At the rVV10 level, a substitutional Te impurity at the Se site (Te_Se) (next to 3 Bi) in Bi2Ba2Se5 (space group No. 164) (sublattice concentration 1/20) shows a theoretical max. energy gap near EF of 0.405 eV and a theoretical E_gap (HOMO-LUMO) of 0.405 eV.

At the DD-RSH-CAM level, Al substituting for Ga in AgGaO2 (space group Pna21) (1 in 8) shows a theoretical max. energy gap near EF of 3.093 eV and a theoretical E_gap (HOMO-LUMO) of 3.093 eV. When undoped AgGaO2 (β, Pna21) is measured, the band gap is 2.1 eV.

According to r2SCANh, ZnSr2NSb (space group No. 11) has a theoretical max. energy gap near EF of 1.187 eV and a theoretical E_gap (HOMO-LUMO) of 1.187 eV.

At the HSE12 level, Cu2LiKCl4 (space group No. 23) shows a theoretical max. energy gap near EF of 4.174 eV and a theoretical E_gap (HOMO-LUMO) of 4.174 eV.